DFT results

monoclinic Y<sub>2</sub>Co<sub>4</sub>SiGe (No. 12), 2 + 2 superlattice by SevenNet-0 (machine-learned potential) → formation energy per atom -0.57 eV/atom
Ba2FeRuO6 (Fm-3m) by LAK (remark: doubtful: it includes the strain energy of another functional's geometry) → formation energy per atom -2.29 eV/atom
tetragonal Cs<sub>3</sub>Cu<sub>2</sub>I (No. 123) by PBEsol → formation energy per atom -0.20 eV/atom
tetragonal BaAg<sub>2</sub>SbAs (No. 107), 1 + 1 superlattice by PBEsol → formation energy per atom -0.50 eV/atom
Zr6SnPb (P-6m2), 1 + 1 superlattice by optB88-vdW (remark: doubtful: it includes the strain energy of another functional's geometry) → formation energy per atom -0.24 eV/atom
orthorhombic BaSrNi<sub>2</sub>Zn<sub>2</sub>Si<sub>2</sub>Ge<sub>2</sub> (No. 21), 1 + 1 superlattice by PET-OMat-S (machine-learned potential) → formation energy per atom -0.38 eV/atom
tetragonal Rh<sub>6</sub>IrPt (No. 129), 2 + 2 superlattice by PET-MAD-S 1.6 (machine-learned potential) → formation energy per atom -0.04 eV/atom
Cu3Al (Pmmn) by OFR2 (remark: doubtful: it includes the strain energy of another functional's geometry) → formation energy per atom -0.20 eV/atom [measured: Cu3Al (phase not stated): formation enthalpy = -16.8 kcal/mol (298 K)]
orthorhombic CdHgZn<sub>4</sub>Se<sub>2</sub>Te<sub>4</sub> (No. 21), 1 + 1 superlattice by PET-OMat-S (machine-learned potential) → formation energy per atom -0.33 eV/atom
hexagonal BaAuAs (No. 194) by r2SCAN → formation energy per atom -1.10 eV/atom
rhombohedral MoS<sub>2</sub> (molybdenum disulfide) (No. 166) by r2SCAN (remark: doubtful: it includes the strain energy of another functional's geometry) → formation energy per atom -0.69 eV/atom [measured: MoS2 (P63/mmc): formation enthalpy = -276 kJ/mol]
Zr2PtCo3Si2Ge2 (Pm), 2 + 2 superlattice by PBEsol → formation energy per atom -0.75 eV/atom
orthorhombic HfZrGe<sub>4</sub> (No. 38), 1 + 1 superlattice by r2SCAN → formation energy per atom -0.56 eV/atom
LaRuGe (P4/nmm) by r2SCAN → formation energy per atom -0.75 eV/atom
rhombohedral SbInO<sub>3</sub> (No. 161) by r2SCAN → formation energy per atom -1.60 eV/atom
ZnSnTe2 (P-3m1), 3 + 3 superlattice by PET-OMat-S (machine-learned potential) → formation energy per atom -0.23 eV/atom
trigonal Na<sub>2</sub>TiAlTe<sub>4</sub> (No. 164), 1 + 1 superlattice by LDA (remark: doubtful: it includes the strain energy of another functional's geometry) → formation energy per atom -0.70 eV/atom
orthorhombic ScNiZn (No. 74) by WC (remark: doubtful: it includes the strain energy of another functional's geometry) → formation energy per atom -0.47 eV/atom
tetragonal Sr<sub>2</sub>CaNBi (No. 123) by PET-MAD-S 1.6 (machine-learned potential) → formation energy per atom -1.12 eV/atom
trigonal SrCaAg<sub>2</sub>AsP (No. 156), 1 + 1 superlattice by PET-OMAD-S (machine-learned potential) → formation energy per atom -0.78 eV/atom
rhombohedral SnGeSeTe (No. 160) by r2SCAN → formation energy per atom -0.22 eV/atom
Cd₂Zn₂SSeTe₂ (#81), 2 + 2 superlattice by HSE06 → formation energy per atom -0.68 eV/atom
tetragonal MoCr<sub>5</sub>AlGa (No. 115), 2 + 2 superlattice by LAK (remark: doubtful: it includes the strain energy of another functional's geometry) → formation energy per atom 0.33 eV/atom
orthorhombic W<sub>4</sub>B<sub>3</sub>C<sub>3</sub> (No. 38), 1 + 1 superlattice by HSE06 → formation energy per atom 0.36 eV/atom